Calculated properties

* tetragonal cadmium arsenide (CdAs2) (space group I4_122): r2SCAN lattice constant a 8.056 Å, lattice constant c 4.707 Å, density 5.702 g/cm³, mean distance to the nearest neighbour 2.537 Å, mean distance from As to its 4 nearest neighbours 2.584 Å [measured: a = 7.954, c = 4.678 Å (tetragonal, 300 K), density 5.88 g/cm³ (tetragonal)]
* rhombohedral MgSiO3 (space group R32): r2SCAN lattice constant a 4.840 Å, lattice constant c 12.77 Å, density 3.859 g/cm³, mean distance to the nearest neighbour 1.836 Å [measured: MgSiO3 (enstatite, Pbca): density 3.21 g/cm³ (specific gravity)]
* hexagonal TiSiO4 (space group P6_3mc): HSE06 lattice constant a 5.567 Å, lattice constant c 9.077 Å, density 1.908 g/cm³, mean distance to the nearest neighbour 1.646 Å
* trigonal gallium tin selenide (GaSnSe3) (space group P-31m), (0001) in-plane biaxial strain of +0.75%: r2SCAN+D3(BJ) lattice constant a 6.651 Å, lattice constant c 6.823 Å, density 5.403 g/cm³, mean distance to the nearest neighbour 2.579 Å, shortest distance from Se to its first shell of neighbours 2.559 Å, longest distance from Se to its first shell of neighbours 2.658 Å
* tetragonal Sr4GeS5 (space group I4), pressure: 1 GPa: HSE06 lattice constant a 9.339 Å, lattice constant c 5.959 Å, density 3.728 g/cm³, mean distance to the nearest neighbour 2.807 Å, shortest distance from S to its first shell of neighbours 2.359 Å, longest distance from S to its first shell of neighbours 3.030 Å
* Sr3Ag2Zn2P4 (space group P-3m1): PBEsol lattice constant a 4.243 Å, lattice constant c 15.20 Å, density 5.138 g/cm³, mean distance to the nearest neighbour 2.634 Å
* trigonal W-Al compound W2Al (space group P-3m1): r2SCAN lattice constant a 4.438 Å, lattice constant c 2.724 Å, density 14.11 g/cm³, mean distance to the nearest neighbour 2.683 Å
* rhombohedral Ca-La compound Ca3La2 (space group R-3m): r2SCAN lattice constant a 3.842 Å, lattice constant c 48.01 Å, density 3.230 g/cm³, mean distance to the nearest neighbour 3.771 Å, shortest distance from Ca to its first shell of neighbours 3.842 Å, longest distance from Ca to its first shell of neighbours 3.963 Å
* BeTe (space group F-43m): r2SCAN lattice constant a 5.657 Å, density 5.011 g/cm³, mean distance to the nearest neighbour 2.450 Å, mean distance from Be to its 4 nearest neighbours 2.450 Å [measured: a = 5.61 Å (sphalerite), density 5.09 g/cm³]
* triclinic zinc titanium oxide (ZnTiO3) (space group P-1): r2SCAN lattice constant a 5.459 Å, lattice constant b 5.493 Å, lattice constant c 5.725 Å, density 3.795 g/cm³, mean distance to the nearest neighbour 1.846 Å, shortest distance from O to its first shell of neighbours 1.762 Å [measured: ZnTiO3 (R-3): density 5.12 g/cm³ (298 K)]
* monoclinic lutetium scandium indium sulfide (LuScIn4S8) (space group C2/m): r2SCAN lattice constant a 13.56 Å, lattice constant b 7.732 Å, lattice constant c 7.794 Å, density 4.639 g/cm³, mean distance to the nearest neighbour 2.585 Å, β of the conventional cell 124.9 °
* orthorhombic HfBa2OS3 (space group Immm): HSE06 lattice constant a 4.130 Å, lattice constant b 5.039 Å, lattice constant c 16.25 Å, density 5.551 g/cm³, mean distance to the nearest neighbour 2.592 Å
* tetragonal Ir2SrB2N (space group I4/mmm), pressure: 5 GPa: r2SCAN lattice constant a 3.808 Å, lattice constant c 10.30 Å, density 11.29 g/cm³, mean distance to the nearest neighbour 1.906 Å, mean distance from the Ir site to its 4 nearest neighbours 2.219 Å
* tetragonal AlB2N2P (space group I-4m2): r2SCAN lattice constant a 2.980 Å, lattice constant c 12.63 Å, density 3.184 g/cm³, mean distance to the nearest neighbour 1.774 Å
* tetragonal zinc hafnium nitride (ZnHfN2) (space group I-42d), (001) in-plane biaxial strain of +1.6%: r2SCAN lattice constant a 4.777 Å, lattice constant c 9.534 Å, density 8.302 g/cm³, mean distance to the nearest neighbour 2.060 Å, shortest distance from Hf to its first shell of neighbours 2.054 Å, longest distance from Hf to its first shell of neighbours 2.054 Å
* BSF (space group Amm2): HSE06+D3 lattice constant a 2.966 Å, density 1.866 g/cm³, mean distance to the nearest neighbour 1.483 Å
* monoclinic PbSiGe2 (space group C2/m), +2% strain applied along the [010] axis: r2SCAN lattice constant a 13.94 Å, lattice constant b 4.229 Å, lattice constant c 7.256 Å, density 5.998 g/cm³, mean distance to the nearest neighbour 2.487 Å, shortest distance from Si to its first shell of neighbours 2.395 Å
* orthorhombic Nb2Hf2CN2 (space group Imm2): r2SCAN lattice constant a 4.444 Å, lattice constant b 4.523 Å, lattice constant c 8.953 Å, density 10.76 g/cm³, mean distance to the nearest neighbour 2.188 Å
* rhombohedral Sb2S2Te (space group R-3m): rev-vdW-DF2 lattice constant a 4.052 Å, lattice constant c 28.36 Å, density 5.378 g/cm³, mean distance to the nearest neighbour 2.798 Å, shortest distance from Sb to another atom 2.710 Å
* tetragonal ordered Cd0.2Zn0.8S0.2Se0.8 (space group I-4m2): HSE06 lattice constant a 4.042 Å, lattice constant c 28.82 Å, density 5.090 g/cm³, mean distance to the nearest neighbour 2.460 Å
* rhombohedral CdNSe3 (space group R-3): r2SCAN+D3(BJ) lattice constant a 6.088 Å, lattice constant c 19.63 Å, density 5.746 g/cm³, mean distance to the nearest neighbour 2.036 Å, mean distance from Se to its nearest neighbour 1.860 Å
* CaP (space group P-6m2): r2SCAN lattice constant a 4.477 Å, lattice constant c 5.608 Å, density 2.424 g/cm³, mean distance to the nearest neighbour 2.646 Å
* rhombohedral AlBP2 (space group R3m): r2SCAN lattice constant a 3.526 Å, lattice constant c 17.83 Å, density 2.589 g/cm³, mean distance to the nearest neighbour 2.083 Å, shortest distance from B to its first shell of neighbours 1.972 Å, longest distance from B to its first shell of neighbours 2.127 Å
* trigonal AlIn5As2Sb4 (space group P3m1), (0001) in-plane biaxial strain of -1%: r2SCAN lattice constant a 4.440 Å, lattice constant c 22.13 Å, density 5.441 g/cm³, mean distance to the nearest neighbour 2.694 Å, shortest distance from Al to its first shell of neighbours 2.454 Å, longest distance from Al to its first shell of neighbours 2.643 Å